[r²SCAN+rVV10//rev-vdW-DF2] SiI* on Co/Si-terminated CoSi(100) (remark: the same calculation in rev-vdW-DF2 missed its lab check; some starts fell apart, so it may be short-lived; the slab's lower magnetic state isn't used): formation energy (against SiH4(g), HI(g) and H2(g)) = -2.08 eV
[hybrid DFT (HSE06)] N on O's site in amorphous In-Ga-Zn oxide (In:Ga:Zn = 3:1:1), at an O site originally bonded to Zn at 1.91 Å, In at 2.02 Å, In at 2.03 Å, Fermi level at the conduction band minimum, against ½N2 and ½O2 (remark: a learned potential made the glass; not checked against measurements, and a related check on crystals missed; a single hole may be bound too weakly; one site in one model): formation energy (charge 0) = 4.70 eV
[DD-r²SCAN] wurtzite aluminum nitride, gallium substituting for aluminum adjacent to oxygen substituting for nitrogen, minimum-energy configuration at every charge state (remark: not checked against measurements): relaxation volume (charge -1, Fermi level at the valence band top) = 6.3 Å³, relaxation volume (charge -1, Fermi level at the conduction band bottom) = -0.7 Å³, slope of the formation energy with tensile biaxial strain in the (001) plane (charge -1, Fermi level at the valence band top) = -208 meV/%, slope of the formation energy with tensile strain under uniaxial stress along [100] (charge -1, Fermi level at the valence band top, minimum over orientations) = -92 meV/%, slope of the formation energy with tensile strain under uniaxial stress along [100] (charge -1, Fermi level at the valence band top, maximum over orientations) = -37 meV/%
[rev-vdW-DF2] CH3CH2CH adsorbed on Al-terminated θ-CuAl2(001) (remark: this method missed its lab check): formation energy (against CH4(g) and H2(g)) = 1.54 eV